Computed values

When the gas-phase ligand exchange NiCl2 + CH3C(O)OH → Ni(CH3C(O)O)Cl + HCl is calculated with ωB97X-D3(BJ), the S(TS) − S(separated reactants) at 298 K and 1 bar on the triplet path is -149.1 J/(mol K) and the ΔE_ZPE (triplet TS minus separated reactants) is -12.3 kJ/mol.

When the gas-phase abstraction Ta(CH3O)5 + H → Ta(CH3O)4(HCHO) + H2 is calculated with ωB97X-D3(BJ), the activation entropy at 298 K and 1 bar relative to the separated reactants on the doublet surface is -100.8 J/(mol K) and the ΔE_ZPE (doublet TS minus separated reactants) is -6.1 kJ/mol.

When the gas-phase reaction Al(CH3CH(CH3)O)(CH3)2 + SiF(OSiH3)3 → Al(CH3CH(CH3)O)(CH3)F + Si(CH3)(OSiH3)3 (second reactant: a molecular model of a fluoride; surface modeled: silica) is calculated with ωB97X-D3(BJ), the entropy change from separated reactants to the transition state on the singlet potential energy surface at 298 K and 1 bar is -252.6 J/(mol K) and the ΔZPE‡ (singlet, relative to separated reactants) is 9.2 kJ/mol.

When the homogeneous gas-phase protolytic reaction between Rh(NH2)F5 and NH3 producing Rh(NH2)2F4 and HF is calculated with ωB97X-D3(BJ) (remark: spin-contaminated), the entropy change from the separated reactants to the quartet transition state at 298 K and 1 bar is -122.6 J/(mol K) and the zero-point part of the activation enthalpy, quartet route, from infinitely separated reactants is -3.5 kJ/mol.

We ran ωB97X-D3(BJ) on the protolysis of Al(CH3CH(CH3)O)(CH3)2 by CH3SH in the gas phase, giving Al(CH3S)(CH3)2 and CH3CH(CH3)OH and found that its entropy change from separated reactants to the transition state on the singlet potential energy surface at 298 K and 1 bar is -187.6 J/(mol K) and its ΔZPE‡ (singlet, relative to separated reactants) is -0.7 kJ/mol.

We ran ωB97X-D3(BJ) on the gas-phase abstraction Ru(cymene)(chd) + OH → Ru(cyclo[CH2CHCHCHCHCH])(cymene) + H2O (chd: 1,3-cyclohexadiene, cymene: p-cymene) and found that its activation entropy at 298 K and 1 bar relative to the separated reactants on the doublet surface is -132.2 J/(mol K) and its ΔE_ZPE (doublet TS minus separated reactants) is 1.3 kJ/mol.

When RuCl4 + CH3 → RuCl3 + CH3Cl (abstraction, gas phase) is calculated with ωB97X-D3(BJ) (remark: a ground state's spin is unsure), the activation entropy at 298 K and 1 bar relative to the separated reactants on the doublet surface is -149.1 J/(mol K) and the ΔE_ZPE (doublet TS minus separated reactants) is 17.8 kJ/mol.

When the gas-phase abstraction reaction of O atoms with Si(OCH3)4 to give Si(OCH2)(OCH3)3 and OH is calculated with ωB97X-D3(BJ), the S(TS) − S(separated reactants) at 298 K and 1 bar on the triplet path is -115.5 J/(mol K) and the ΔE_ZPE (triplet TS minus separated reactants) is -12.7 kJ/mol.

We ran ωB97X-D3(BJ) on the homogeneous gas-phase protolytic reaction between Pt(CH3)2(CO)2 and CH3CH2OH producing Pt(CH3CH2O)(CH3)(CO)2 and CH4 and found that its entropy change from separated reactants to the transition state on the singlet potential energy surface at 298 K and 1 bar is -178.9 J/(mol K) and its ΔZPE‡ (singlet, relative to separated reactants) is -9.9 kJ/mol.

We ran ωB97X-D3(BJ) on the gas-phase protolysis Pt(CH3)2(cod) + CH3CH2OH → Pt(CH3CH2O)(CH3)(cod) + CH4 (cod: 1,5-cyclooctadiene) and found that its entropy change from separated reactants to the transition state on the singlet potential energy surface at 298 K and 1 bar is -188.4 J/(mol K) and its ΔZPE‡ (singlet, relative to separated reactants) is -6.4 kJ/mol.

When vapor-phase SiHCl insertion into a bond of SiF4 producing SiHClFSiF3 is calculated with ωB97X-D3(BJ), the entropy change from separated reactants to the transition state on the singlet potential energy surface at 298 K and 1 bar is -147.1 J/(mol K) and the ΔZPE‡ (singlet, relative to separated reactants) is 4.5 kJ/mol.

We ran ωB97X-D3(BJ) on the gas-phase protolysis InH2Cl + H2 → InH3 + HCl and found that its entropy change from separated reactants to the transition state on the singlet potential energy surface at 298 K and 1 bar is -111.3 J/(mol K) and its ΔZPE‡ (singlet, relative to separated reactants) is 5.9 kJ/mol.

When the gas-phase protolysis RuOClF3 + HCl → RuOCl2F2 + HF is calculated with ωB97X-D3(BJ), the entropy change from separated reactants to the transition state on the singlet potential energy surface at 298 K and 1 bar is -153.6 J/(mol K) and the ΔZPE‡ (singlet, relative to separated reactants) is 0.3 kJ/mol.

We ran ωB97X-D3(BJ) on the homogeneous gas-phase protolytic reaction between Rh(CH2CHCH2)(CO)2 and HBr producing RhBr(CO)2 and CH3CHCH2 and found that its entropy change from separated reactants to the transition state on the singlet potential energy surface at 298 K and 1 bar is -146.6 J/(mol K) and its ΔZPE‡ (singlet, relative to separated reactants) is 2.3 kJ/mol.

We ran ωB97X-D3(BJ) on the gas-phase abstraction Hf(N(CH3)2)3Cp + H → Hf(CH3NCH2)(N(CH3)2)2Cp + H2 and found that its activation entropy at 298 K and 1 bar relative to the separated reactants on the doublet surface is -97.9 J/(mol K) and its ΔE_ZPE (doublet TS minus separated reactants) is -4.6 kJ/mol.

We ran ωB97X-D3(BJ) on the homogeneous gas-phase protolytic reaction between Nb(CH3)3Cl2 and CH3OH producing Nb(CH3O)(CH3)2Cl2 and CH4 and found that its entropy change from separated reactants to the transition state on the singlet potential energy surface at 298 K and 1 bar is -183.5 J/(mol K) and its ΔZPE‡ (singlet, relative to separated reactants) is 2.2 kJ/mol.